{"compound": "Y4IrTe3 (yttrium iridium telluride)", "space_group": "#65", "system": "La_Y center (next to 2 Ir and 4 Te), 1-in-16 replacement", "method": "HSE06 hybrid DFT", "density of states within about 0.4 eV of the Fermi energy [states/eV per atom]": 0.455}
{"compound": "Ca2Ir3Si", "space_group": "R-3m", "method": "DFT (PBEsol)", "density of states within about 0.4 eV of the Fermi energy [states/eV per atom]": 0.671}
{"compound": "intermetallic RhPd3", "space_group": "#139", "system": "Co_Pd center (site 1 of 2), 1-in-24 replacement", "method": "HSE06 hybrid DFT", "density of states within about 0.4 eV of the Fermi energy [states/eV per atom]": 0.517, "degree of spin polarisation around EF [%]": -66.60, "total magnetization of the cell [μ_B]": 24.46, "maximum spin magnetic moment on a single atom [μ_B]": 2.576}
{"compound": "Co7Pt", "space_group": "Fm-3m", "system": "Fe substituting for Co (next to 12 Co), 1 in 28", "method": "r2SCAN meta-GGA", "density of states within about 0.4 eV of the Fermi energy [states/eV per atom]": 0.833, "degree of spin polarisation around EF [%]": -70.69, "total magnetization of the cell [μ_B]": 55.64, "maximum spin magnetic moment on a single atom [μ_B]": 3.016}